| Crystal | Space group | Case | Method | Result |
|---|---|---|---|---|
| BN | - | neutral point defect V_B in a sheet, with +1.6% equibiaxial in-plane strain applied to a 32-atom cell | DFT (PBE) | ionization potential 5.95 eV |
| ordered Al0.75In0.25 | #139 | - | DFT (PBEsol) | ρ 4.363 g/cm3; mean interatomic distance between indium and its 12 nearest neighbouring atoms 2.977 angstrom; mean interatomic distance between aluminum and its 12 nearest neighbouring atoms 2.977 angstrom |